DFT results

Within ωB97X-D3(BJ), the vapor-phase conversion of InH₂F and BH₃ into InH₃ and BH₂F by exchange of ligands is found to have a distance between the newly bonded In and H atoms in the first product of 1.72 angstrom, a Mayer bond order of the first product's new indium–hydrogen bond of 0.96, a Hirshfeld partial charge on the In atom of the first product of 0.45 e, a d(B–F) of the new bond in the second product of 1.32 angstrom, a Mayer bond order (MBO) of the newly formed B–F bond in the second product of 1.21 and a Hirshfeld charge of the boron atom in the second product of 0.26 e.